DFT results

crystal & symmetry & functional & remark & longitudinal speed of sound in a polycrystal [km/s] & transverse speed of sound in a polycrystal [km/s] & elastic Debye temperature [K] \\
\hline
AuLa$_2$Ge & Fm-3m, #225 & SevenNet-l3i5 (machine-learned potential) & - & 3.170 & 1.287 & 144.6 \\
AgPt$_7$ & Fm-3m, #225 & PET-OMat-S (machine-learned potential) & - & 3.914 & 1.690 & 226.8 \\
AlGa$_3$P$_3$N & Pm, #6 & GGA-PBEsol & - & 6.567 & 3.732 & 476.4 \\
Pd$_2$Mg & Fd-3m, #227 & MACE-MPA-0 (machine-learned potential) & - & 4.586 & 2.258 & 291.9 \\
LuInSi2O7 & C2 & DFT-LDA & - & 6.562 & 3.332 & 485.7 \\
ordered Ba$_{0.5}$Sr$_{0.5}$Ga$_2$ & F-43m, #216 & MACE-MPA-0 (machine-learned potential) & - & 3.389 & 2.033 & 230.6 \\
AgNa$_3$I$_3$Br & Pm-3m, #221 & SevenNet-0 (machine-learned potential) & - & 2.662 & 1.375 & 145.9 \\
Al3Ga2NPAs3 & Cm & PET-OMat-S (machine-learned potential) & - & 5.853 & 3.397 & 412.7 \\
InPdHf & Cmcm, #63 & GGA-PBEsol & - & 4.027 & 1.946 & 245.8 \\
Cd$_2$Zn$_4$Te$_5$Se & Cm, #8 & GGA-PBEsol & - & 3.601 & 1.860 & 202.0 \\
Pd3Pt5B4 & Cm & GGA-PBEsol & - & 4.558 & 1.923 & 277.4 \\
Nb6V4CrFe & C2/m & GGA-PBEsol & - & 5.428 & 1.920 & 264.5 \\
FeCo2Pd & P4mm & r2SCAN meta-GGA & doubtful: it relaxed to a cell whose proportions differ from the given one's by over 8% & 5.466 & 2.684 & 388.4 \\
GaIn$_2$Ni$_3$Ti$_3$ & Amm2, #38 & GGA-PBEsol & - & 5.344 & 2.743 & 372.1 \\
Cd$_6$Se$_3$TeS$_2$ & P31m, #157 & HISS & - & 3.822 & 1.815 & 199.7 \\
AgNiSc$_2$ & Fm-3m, #225 & PET-OMat-S (machine-learned potential) & - & 4.658 & 2.136 & 273.0 \\
Co$_4$NiTi & F-43m, #216 & MACE-MPA-0 (machine-learned potential) & - & 6.343 & 3.219 & 469.3 \\
WFeF$_6$ & Fm-3m, #225 & PET-OMat-S (machine-learned potential) & - & 4.907 & 2.241 & 290.5 \\
RhTiLiSi & F-43m, #216 & PET-OMAD-S (machine-learned potential) & - & 6.481 & 3.490 & 493.8 \\
Zn$_2$Au$_2$Cs$_2$Te$_3$Se & Cm, #8 & GGA-PBEsol & - & 2.058 & 0.989 & 104.1 \\
SnRuHf & F-43m, #216 & PET-OMat-S (machine-learned potential) & - & 3.719 & 1.113 & 136.2 \\
NbCo2Ni & P4/mmm & GGA-PBEsol & - & 6.661 & 3.710 & 542.2 \\
V2GaC & R-3m & GGA-PBEsol & - & 6.909 & 3.870 & 564.8 \\
ZnMg$_5$SSe$_2$Te$_3$ & Pm, #6 & GGA-PBEsol & - & 4.078 & 1.962 & 216.4 \\